Calculated properties

According to r²SCAN, a defect pair of an Y substitutional on Hf and an interstitial H atom in zircon-type HfSiO4 has a metastable (0/-) level relative to the valence band maximum of 5.48 eV and a metastable (-/2-) level relative to the valence band maximum of 2.97 eV.
According to HSE, a N substitutional on Te in Cu2MgSiTe3S in Cm (Wyckoff site 4b, x = 0.13, y = 0.24, z = 0.74) (remark: further charges may be stable) has a (0/-) level relative to the valence band maximum of 0.09 eV and a (0/-) level's depth below the conduction band minimum of 1.62 eV.
According to r²SCAN, the (010) surface of Ca3Zn in Cmcm (ending in Ca over 2 Ca) has a vertical relaxation of surface calcium (negative towards the centre of the slab) of -0.13 angstrom.
At the r²SCAN with HSE06 band edges level, Co on Mg's site in MgIn2S4 in Fd-3m (in the growth that favours it most) shows a charge-state +3 formation energy (EF at the VB maximum) of -0.78 eV, a charge-state +2 formation energy (EF at the VB maximum) of -0.88 eV, a charge-state +1 formation energy (EF at the VB maximum) of -0.48 eV, a charge-state 0 formation energy (EF at the VB maximum) of 0.14 eV and a charge-state -1 formation energy (EF at the VB maximum) of 2.57 eV.
At the r²SCAN+rVV10 with HSE06 band edges level, a vanadium substitutional on Sb in BiSb3Te6 in R-3m shows a (0/-) level relative to the valence band maximum of 0.01 eV and a (0/-) level's depth below the conduction band minimum of 0.52 eV.
At the r²SCAN level, the (100) surface of TiCoPtZn in F-43m (ending in half a plane of TiZn over CoPt) shows an isotropic surface stress f (tensile positive) of 3.3 N/m.
According to r²SCAN, a NiUSe3(101) slab in Pnma (terminated by 2 Se over U) has a surface energy γ of 0.5 J m-2.
At the r²SCAN+rVV10 level, the (11-20) surface of ZnAlSbTe in R3m (ending in ZnAlSbTe over ZnAlSbTe) shows a vertical relaxation of surface zinc (negative towards the centre of the slab) of -0.55 angstrom, a vertical relaxation of surface antimony (negative towards the centre of the slab) of 0.33 angstrom, a vertical relaxation of surface aluminum (negative towards the centre of the slab) of -0.55 angstrom and a vertical relaxation of surface tellurium (negative towards the centre of the slab) of 0.12 angstrom.
At the HSE level, a Mg substitutional on Cu in Cu2ZnSnSe3S in P1 (site 1a: 0 0 0) shows a (+/0) level relative to the valence band maximum of 0.91 eV and a (+/0) level's depth below the conduction band minimum of 0.00 eV.
According to r²SCAN+rVV10 with HSE06 band edges, Te vacancy in MgCdTe2 in Cm (site 2a at 0.31 0 0.44, in the growth that favours it most) has a charge-state +2 formation energy (EF at the VB maximum) of -0.07 eV, a charge-state +1 formation energy (EF at the VB maximum) of 1.45 eV, a charge-state 0 formation energy (EF at the VB maximum) of 2.18 eV, a charge-state -1 formation energy (EF at the VB maximum) of 4.06 eV, a charge-state -2 formation energy (EF at the VB maximum) of 6.04 eV and a charge-state -3 formation energy (EF at the VB maximum) of 9.17 eV.
At the r²SCAN level, a LiSr2ReN4(001) slab in P2_1/m (terminated by Sr over N) shows a vertical relaxation of surface strontium (negative towards the centre of the slab) of -0.23 angstrom.
At the HSE level, a half-Heusler TiNiSn(110) slab (terminated by TiNiSn over TiNiSn, from the bulk band edges) shows an E_vac − E_CBM of 4.2 eV.
At the r²SCAN with HSE06 band edges level, the Ge vacancy in Al6Ge5 in R-3c (Wyckoff 18e, x = 0.35, y = 0, z = 0.25) shows an unpaired electron count at charge 0 of 0.00, an unpaired electron count at charge -1 of 1, an unpaired electron count at charge -2 of 0.00, an unpaired electron count at charge -3 of 1 and an unpaired electron count at charge -4 of 0.00.
At the r²SCAN level, a K2AlF5(101) slab in P4/mmm (terminated by 2 F over KAl, from the bulk band edges) shows an ionization potential (IP) of 8.5 eV.
According to HSE, a K substitutional on Ba in BaSnF6 in R-3 (remark: further charges may be stable) has a (0/-) level relative to the valence band maximum of 0.83 eV and a (0/-) level's depth below the conduction band minimum of 7.02 eV.
According to r²SCAN, a PtCuIn4(100) slab in P4/mmm (terminated by PtIn2 over CuIn2 and, on the other side, terminated by CuIn2 over PtIn2) has a surface energy γ̄ (mean of top and bottom surfaces) of 0.92 J m-2 and an average tensile surface stress (τ11 + τ22)/2 of 1.0 N/m.